First-principles data

AlO4Ru (P21/c, #14) was studied in HSE06 (remark: doubtful: a missing or small moment may come from starting with too little spin, or none), where its net spin moment equals 0.17 Bohr magnetons per atom.